In experiments on LaP3O9 (amorphous), the density is 3.26 g/cm³ (melt-quenched glass). r²SCAN predicts that LaP3O9 (Cc) has a ρ_calc of 2.97 g/cc. r²SCAN gives Ta4Nb5Mo (P4/mmm) a Ta 5d electron count per atom (filled states) of 3.9, a centre of gravity of the occupied Ta 5d states with respect to the Fermi energy of -1.66 eV, a Nb 4d electron count per atom (filled states) of 4.3, a centre of gravity of the occupied Nb 4d states with respect to the Fermi energy of -1.77 eV, a Mo 4d electron count per atom (filled states) of 5.3 and a centre of gravity of the occupied Mo 4d states with respect to the Fermi energy of -1.86 eV. r²SCAN predicts that monoclinic Pd3GaSb (P21/m, no. 11) has an imaginary dielectric function ε2 (interband only) at 0.5 eV of 65, an imaginary dielectric function ε2 (interband only) at 0.75 eV of 47, an imaginary dielectric function ε2 (interband only) at 1 eV of 37, an imaginary dielectric function ε2 (interband only) at 1.25 eV of 30, an imaginary dielectric function ε2 (interband only) at 1.5 eV of 26 and an imaginary dielectric function ε2 (interband only) at 2 eV of 17. r²SCAN+rVV10 predicts that orthorhombic Li4IBr2Cl (Pmn21, no. 31) has a valence-band separation Ev1 − Ev2 of 0.00 eV.